DFT results

Calculations on Pt$_\text{Mg}$ in rock-salt MgO (neutral defect with 2 unpaired electrons) with HSE06 yield a Pt-O bond length (6 nearest O atoms) of 2.22 Å and a Pt–O bond-stretching force constant (6 nearest O neighbours) of 6.2 eV/Å². Calculations on Pt$_\text{Zn}$ in ZnInGaO$_4$ [R3m] (ordered structure, charge state +2, 2 unpaired electrons) with PBEsol (remark: its small supercell probably lowers the symmetry) yield a minimum platinum–oxygen separation r$_{min}$ of 2.00 Å, a Pt–O stretching force constant for the nearest O atom of 11.3 eV/Å², a Pt–O distance to the 2nd nearest O atom of 2.02 Å, a k$_{stretch}$(Pt–O) for the 2nd closest O atom to Pt of 7.7 eV/Å², a d(Pt–O) for the 3rd–4th nearest O atoms of 2.03 Å and a k$_{stretch}$(Pt–O) for the 3rd–4th nearest O of 7.0 eV/Å².